We ran DFT-PBEsol on a neutral aluminum interstitial in YAgAl [P31m] (supercell size: 54 atoms) and found that its density of states N(E) averaged over approximately EF ± 0.4 eV is 0.551 states/eV per atom.
We ran DFT-PBEsol on SrHf2N3 [Immm] and found that its density of states N(E) averaged over approximately EF ± 0.4 eV is 0.251 states/eV per atom.
We ran AM05 on LaNiAl [P21/c] and found that its density of states N(E) averaged over approximately EF ± 0.4 eV is 0.605 states/eV per atom.
We ran optPBE-vdW on AgAu7Sn8Sb8 [P1] (remark: doubtful) and found that its density of states N(E) averaged over approximately EF ± 0.4 eV is 0.331 states/eV per atom.
We ran DFT-PBEsol on neutral yttrium on the gallium site (5-fold site) in YPtGa4 [P21/m] (supercell size: 24 atoms) and found that its density of states N(E) averaged over approximately EF ± 0.4 eV is 0.317 states/eV per atom.
When neutral scandium on the indium site (9-fold site) in Sc3Pd2In4 [P-6] (supercell size: 27 atoms) is calculated with mBEEF, the density of states N(E) averaged over approximately EF ± 0.4 eV is 0.537 states/eV per atom.
When neutral selenium on the molybdenum site (site 2 of 3) in TaMo3Se7Te [P3m1] (supercell size: 36 atoms) is calculated with hybrid DFT (HSE06), the density of states N(E) averaged over approximately EF ± 0.4 eV is 0.225 states/eV per atom.
We ran BEEF-vdW on Y3Cu8Ga [Cm] and found that its density of states N(E) averaged over approximately EF ± 0.4 eV is 0.552 states/eV per atom.
When La3Pt2Cu2Ge4 [Immm] is calculated with r2SCAN+SOC, the density of states N(E) averaged over approximately EF ± 0.4 eV is 0.579 states/eV per atom.
We ran AM05 on the neutral oxygen interstitial in HfNb2B4 [Immm] (supercell size: 35 atoms) and found that its density of states N(E) averaged over approximately EF ± 0.4 eV is 0.197 states/eV per atom.
When the neutral carbon interstitial in Pt9Zn2Sn [P4/mmm] (supercell size: 24 atoms) is calculated with hybrid DFT (HSE06), the density of states N(E) averaged over approximately EF ± 0.4 eV is 0.414 states/eV per atom.
We ran hybrid DFT (HSE06) on a niobium atom occupying a tantalum lattice site in Ta2Mn3Ge [R-3m] (site fraction 1/8) and found that its density of states N(E) averaged over approximately EF ± 0.4 eV is 0.646 states/eV per atom, its spin polarization around the Fermi energy is 19.14 %, its net μ_spin per cell is 45.31 μ_B and its maximum atom-resolved spin moment is 4.003 μ_B.
We ran optB86b-vdW on Ba3ScNb2O9 [P-3m1] and found that its density of states N(E) averaged over approximately EF ± 0.4 eV is 0.207 states/eV per atom.
We ran r2SCAN+SOC on an aluminum atom occupying a tin lattice site in NbSnS2Se2 [P-3m1] (site fraction 1/4) and found that its density of states N(E) averaged over approximately EF ± 0.4 eV is 0.321 states/eV per atom.
We ran DFT (r2SCAN) on MoN [P63/mmc] and found that its density of states N(E) averaged over approximately EF ± 0.4 eV is 0.392 states/eV per atom.
When Ge substituting for Al in Co2AlSi2 [P-3m1] (1 in 9) is calculated with hybrid DFT (HSE06), the density of states N(E) averaged over approximately EF ± 0.4 eV is 0.223 states/eV per atom.
We ran DFT (LDA) on Fe11Si5 [Pm-3m] and found that its density of states N(E) averaged over approximately EF ± 0.4 eV is 0.867 states/eV per atom, its spin polarization around the Fermi energy is 28.59 % and its maximum atom-resolved spin moment is 2.405 μ_B.
When Ba3RuFe2O9 [P-3m1] is calculated with DFT (r2SCAN), the density of states N(E) averaged over approximately EF ± 0.4 eV is 0.197 states/eV per atom, the spin polarization around the Fermi energy is 39.42 % and the maximum atom-resolved spin moment is 3.686 μ_B.
When Zr3S4Te2 [P3m1] is calculated with DFT (r2SCAN), the density of states N(E) averaged over approximately EF ± 0.4 eV is 0.242 states/eV per atom.
When A15 V3Sn is calculated with HSE12s, the density of states N(E) averaged over approximately EF ± 0.4 eV is 0.844 states/eV per atom.
We ran hybrid DFT (HSE06) on PdCuIn4 [I422] and found that its density of states N(E) averaged over approximately EF ± 0.4 eV is 0.330 states/eV per atom.
When a phosphorus atom occupying a sulfur lattice site in RbEuS2 [R-3m] (site fraction 1/14) is calculated with DFT-PBEsol, the density of states N(E) averaged over approximately EF ± 0.4 eV is 1.378 states/eV per atom, the spin polarization around the Fermi energy is 93.57 %, the net μ_spin per cell is 41 μ_B and the maximum atom-resolved spin moment is 6.365 μ_B.
We ran r2SCAN+SOC on an aluminum atom occupying a gallium lattice site (site 2 of 3) in La2Zn3Ga4Sn [C222] (site fraction 1/12) and found that its density of states N(E) averaged over approximately EF ± 0.4 eV is 0.276 states/eV per atom.
We ran DFT (r2SCAN) on a neutral O vacancy in LiVO2 [I41/amd] (32-atom cell) and found that its density of states N(E) averaged over approximately EF ± 0.4 eV is 0.354 states/eV per atom, its net μ_spin per cell is 0.030 μ_B and its maximum atom-resolved spin moment is 1.592 μ_B.
When a neutral Rh-on-Co antisite in TaMoRh3Co3 [P-6m2] (24-atom cell) is calculated with DFT-PBEsol, the density of states N(E) averaged over approximately EF ± 0.4 eV is 0.829 states/eV per atom, the spin polarization around the Fermi energy is -0.52 % and the maximum atom-resolved spin moment is 0.277 μ_B.
When a chlorine atom occupying a carbon lattice site (site 2 of 2) in Ta5Ga2C3 [R-3m] (dopant: Cl, 11.1%) is calculated with vdW-DF2, the density of states N(E) averaged over approximately EF ± 0.4 eV is 0.409 states/eV per atom.
When a neutral vacancy on the iridium sublattice in CaLaIr [Pnma] (supercell size: 24 atoms) is calculated with DFT-PBEsol, the density of states N(E) averaged over approximately EF ± 0.4 eV is 0.754 states/eV per atom.
When a neutral vacancy on the iron sublattice (site 3 of 3) in Fe3PtNi4 [Pmmm] (supercell size: 32 atoms) is calculated with DFT-PBEsol, the density of states N(E) averaged over approximately EF ± 0.4 eV is 0.960 states/eV per atom, the spin polarization around the Fermi energy is -45.80 %, the net μ_spin per cell is 41.42 μ_B and the maximum atom-resolved spin moment is 2.904 μ_B.
We ran DFT (LDA) on an antimony atom occupying a tin lattice site (site 3 of 3) in Sn5Te7 [P-3m1] (dopant: Sb, 20%) and found that its density of states N(E) averaged over approximately EF ± 0.4 eV is 0.500 states/eV per atom.
We ran BEEF-vdW on BaAgGaGe2 [I-4m2] and found that its density of states N(E) averaged over approximately EF ± 0.4 eV is 0.344 states/eV per atom.
We ran DFT (r2SCAN) on Zr4TaNbSi4 [P4/m] and found that its density of states N(E) averaged over approximately EF ± 0.4 eV is 0.444 states/eV per atom, its GH is 113.3 GPa, its Hill-averaged Young's modulus is 275.6 GPa, its ΔH_mix relative to Zr2TaSi2 (P4/mbm) and Zr2NbSi2 (P4/mbm) is -0.027 meV/atom, its VRH Poisson's ratio is 0.216 and its longitudinal wave velocity of the polycrystalline aggregate is 6.661 km s⁻¹.
When Fe4Pt3Co [P-1] is calculated with hybrid DFT (HSE06), the density of states N(E) averaged over approximately EF ± 0.4 eV is 0.326 states/eV per atom, the spin polarization around the Fermi energy is -49.28 % and the maximum atom-resolved spin moment is 3.513 μ_B.